compound & case & method & remark & result \\
\hline
a-InGaZnO$_{4}$ cooled at a rate of 270 × 10¹² K/s & In atom (bonded to 5 O; 3.93 Å from the defect) at an O vacancy (charge +2; the missing O was bonded to 1 In, 1 Ga and 1 Zn; nearest metals Ga at 1.7 Å, Zn at 2.4 Å, In at 2.9 Å, Zn at 3.1 Å and In at 3.6 Å) & HSE06 on r2SCAN geometries & such values missed their lab check, which had only other elements; a learned potential made the glass; the structure isn't a minimum in HSE06 & quadrupole coupling C_Q of ¹¹⁵In -222 MHz \\
amorphous oxide with a metal composition of In:Ga:Zn = 2:1:1 & In atom (neighbours O at 2.14, 2.17, 2.22, 2.26 and 2.31 Å; H at 1.97 Å; nearest metal Zn at 3.02 Å; 1.97 Å from the defect) at an O vacancy holding one H (charge +1; as H on metal; the missing O was bonded to 2 In, 1 Ga and 1 Zn; nearest metals In at 2.1 Å, Zn at 2.2 Å, In at 2.2 Å, Ga at 2.5 Å and Zn at 3.0 Å) & LAK on r2SCAN geometries & such values missed their lab check, which had only other elements; a learned potential made the glass & quadrupole coupling C_Q of ¹¹⁵In 147 MHz; field-gradient asymmetry η 0.89 \\
amorphous oxide with a metal composition of In:Ga:Zn = 3:2:1 & In atom (bonded to 5 O at 2.08 to 2.19 Å), defect-free quenched configuration #1 & DFT-r2SCAN & such values missed their lab check, which had only other elements; a learned potential made the glass & quadrupole coupling C_Q of ¹¹⁵In 188 MHz; field-gradient asymmetry η 0.77 \\
amorphous oxide with a metal composition of In:Ga:Zn = 4:2:3 & In atom (bonded to 5 O; 4.00 Å from the defect) at an O vacancy (charge 0; the missing O was bonded to 1 In, 1 Ga and 2 Zn; nearest metals Ga at 1.7 Å, Zn at 1.9 Å, Zn at 2.0 Å, In at 2.9 Å and Ga at 3.2 Å) & DFT-r2SCAN & such values missed their lab check, which had only other elements; a learned potential made the glass & quadrupole coupling C_Q of ¹¹⁵In -191 MHz; field-gradient asymmetry η 0.33 \\
amorphous oxide with a metal composition of In:Ga:Zn = 5:1:3 & In atom (bonded to 6 O at 2.09 to 2.26 Å), defect-free quenched configuration #1 & DFT-r2SCAN & such values missed their lab check, which had only other elements; a learned potential made the glass & quadrupole coupling C_Q of ¹¹⁵In 114 MHz; field-gradient asymmetry η 0.80 \\
amorphous In-Ga-Zn oxide (In:Ga:Zn = 4:1:1) & In atom (bonded to 6 O; 3.98 Å from the defect) at an O vacancy holding one H (charge -1; as H on metal; the missing O was bonded to 2 In and 1 Ga; nearest metals In at 1.7 Å, In at 1.8 Å, In at 2.1 Å, In at 3.0 Å and In at 3.6 Å) & LAK on r2SCAN geometries & such values missed their lab check, which had only other elements; a learned potential made the glass; it may ionize in a larger cell; metals trap two of the electrons, and in HSE06 such forms are almost never as stable as charge +1 & quadrupole coupling C_Q of ¹¹⁵In 165 MHz \\
amorphous oxide with a metal composition of In:Ga:Zn = 3:1:2 & In atom (bonded to 5 O and 1 H; to 6 O without the defect; 2.31 Å from the defect) at an O vacancy holding one H (charge +1; as H on metal; the missing O was bonded to 4 In; nearest metals In at 2.1 Å, In at 2.3 Å, In at 2.3 Å, In at 2.5 Å and Ga at 3.5 Å) & HSE06 on r2SCAN geometries & such values missed their lab check, which had only other elements; a learned potential made the glass & quadrupole coupling C_Q of ¹¹⁵In -177 MHz \\
amorphous oxide with a metal composition of In:Ga:Zn = 1:3:2 & In atom (bonded to 5 O and 1 H; to 6 O without the defect; 2.04 Å from the defect) at an O vacancy holding one H (charge +1; as H on metal; the missing O was bonded to 2 In and 1 Ga; nearest metals Ga at 1.8 Å, In at 2.1 Å, In at 2.2 Å, Ga at 3.1 Å and Ga at 3.2 Å) & LAK on r2SCAN geometries & such values missed their lab check, which had only other elements; a learned potential made the glass; the sign means little, as η is near 1 & quadrupole coupling C_Q of ¹¹⁵In -125 MHz \\
amorphous In$_{2}$O$_{3}$ & In atom (bonded to 6 O at 2.11 to 2.59 Å), defect-free quenched configuration #4 & HSE06 on r2SCAN geometries & such values missed their lab check, which had only other elements; a learned potential made the glass & quadrupole coupling C_Q of ¹¹⁵In 230 MHz \\
amorphous In-Ga oxide (In:Ga = 2:1) & In atom (bonded to 6 O at 2.06 to 2.35 Å), defect-free, quenched sample 2 & r2SCAN with semicore states & such values missed their lab check, which had only other elements; a learned potential made the glass & quadrupole coupling C_Q of ¹¹⁵In 116 MHz \\
amorphous oxide with a metal composition of In:Ga:Zn = 2:1:3 & In atom (bonded to 6 O; to 5 O without the defect; 2.33 Å from the defect) at an O vacancy (charge +2; the missing O was bonded to 2 In, 1 Ga and 1 Zn; nearest metals In at 2.2 Å, Ga at 2.3 Å, In at 2.3 Å, Zn at 2.9 Å and Zn at 3.4 Å) & HSE06 on r2SCAN geometries & such values missed their lab check, which had only other elements; a learned potential made the glass; includes a lasting rearrangement of the glass & quadrupole coupling C_Q of ¹¹⁵In 204 MHz \\
amorphous oxide with a metal composition of In:Ga:Zn = 5:1:6 & In atom (bonded to 6 O at 2.03 to 2.47 Å), defect-free quenched configuration #4 & DFT-r2SCAN & such values missed their lab check, which had only other elements; a learned potential made the glass & quadrupole coupling C_Q of ¹¹⁵In -328 MHz; field-gradient asymmetry η 0.04 \\